Computed values

Task: estimate the HSE06 result for monoclinic GaAl₂P₃ in P2₁, #4.
Answer: calculated widest gap near the Fermi level 2.477 eV and calculated gap between filled and empty levels 2.477 eV

Q: What does HSE06 give for a Zn atom occupying a Ga lattice site (Zn(Ga)) (site 1 of 3) in rhombohedral Ga₃Al₅P₇As in R3m, #160 (1 in every 9 substituted) (remark: doubtful: the k-mesh, or the interpolation on it, may be too coarse)?
A: The calculated widest gap near the Fermi level is 2.030 eV.